Simulation summary

[ωB97M-V//ωB97X-D3(BJ)] dissociative ionization of gaseous SiF(SH) by electron impact to give SiF + SH⁺ + 2 e⁻ (remark: not checked against measurements): 0 K thermochemical threshold energy = 14.19 eV
[r²SCAN-D4//ωB97X-D3(BJ)] reaction RuF2(NH2)(g) + e⁻ → RuF(NH2)(g) + F⁻(g) (remark: not checked against measurements; a ground state's spin is unsure): 0 K thermochemical threshold energy = 0.84 eV